the [WOCl2(OH)3]²⁻ anion in water (oct., spin mult. 2) was studied in ωB97M-V/SMD//B3LYP-D4 with no outer waters, where its E(HOMO) equals -7.495 eV, its LUMO level (possibly a diffuse orbital) equals 0.804 eV, its ΔE_solv (continuum model) equals -805.9 kJ/mol and its μ about the COM equals 1.65 D. [VO(C2H6O7P2)(H2O)3](aq) (distorted octahedral, doublet, ligand bound by 2 phosphoryl O, protonated at alcohol O and phosphoryl O ×2; ligand, in any protonation state: 1-hydroxyethane-1,1-diphosphonate) was studied in ωB97M-V/SMD//B3LYP-D4 with no outer waters, where its E(HOMO) equals -9.911 eV, its LUMO level (possibly a diffuse orbital) equals 0.338 eV, its ΔE_solv (continuum model) equals -319.6 kJ/mol and its molecular dipole moment equals 21.97 D. Within ωB97M-V/SMD//B3LYP-D4 with no outer waters, the [Ag(C2O4)(OH)]²⁻ anion in water (linear, singlet, ligand bound by 1 carboxyl O; ligand, in any protonation state: oxalate) is found to have an E(HOMO) of -8.994 eV, a LUMO level (possibly a diffuse orbital) of 0.834 eV, a ΔE_solv (continuum model) of -815.4 kJ/mol and a μ about the COM of 13.63 D. Within ωB97M-V/SMD//B3LYP-D4 with no outer waters, the [Pb(C6H4O7)(H2O)]²⁻ anion in water (distorted seesaw, singlet, ligand bound by 1 alcohol O and 2 carboxyl O; ligand, in any protonation state: citrate) is found to have an E(HOMO) of -8.933 eV, a LUMO level (possibly a diffuse orbital) of 0.867 eV, a ΔE_solv (continuum model) of -844.6 kJ/mol and a μ about the COM of 23.78 D. the [WO3(C2H3NO2)]²⁻ anion in water (distorted trigonal bipyramidal, singlet, ligand bound by 1 O on N and 1 carbonyl O; ligand, in any protonation state: acetohydroxamate) was studied in ωB97M-V/SMD//B3LYP-D4 with no outer waters, where its E(HOMO) equals -8.293 eV, its LUMO level (possibly a diffuse orbital) equals 1.082 eV, its ΔE_solv (continuum model) equals -872.7 kJ/mol and its μ about the COM equals 6.15 D. [Zn(C2H2N3)(C2H3N3)(H2O)4]⁺(aq) (octahedral, singlet, ligand bound by 2 ring N, protonated at ring N; ligand, in any protonation state: 1,2,4-triazole) was studied in ωB97M-V/SMD//B3LYP-D4 with no outer waters, where its E(HOMO) equals -9.489 eV, its LUMO level (possibly a diffuse orbital) equals 0.483 eV, its ΔE_solv (continuum model) equals -336.7 kJ/mol and its μ about the COM equals 16.66 D. Within ωB97M-V/SMD//B3LYP-D4 with no outer waters, aqueous [Ni(C2H2N3)(C2H3N3)(H2O)4]⁺ (octahedral, triplet, ligand bound by 2 ring N, protonated at ring N; ligand, in any protonation state: 1,2,4-triazole) is found to have an E(HOMO) of -9.411 eV, a LUMO level (possibly a diffuse orbital) of 0.603 eV, a ΔE_solv (continuum model) of -320.5 kJ/mol and a μ about the COM of 13.30 D. Within ωB97M-V/SMD//B3LYP-D4 with no outer waters, aqueous [Mn(C5H7O2)(H2O)4]²⁺ (octahedral, quintet, ligand bound by 2 carbonyl O; ligand, in any protonation state: acetylacetonate) is found to have an E(HOMO) of -9.672 eV, a LUMO level (possibly a diffuse orbital) of -1.869 eV, a ΔE_solv (continuum model) of -847.8 kJ/mol and a μ about the COM of 12.66 D.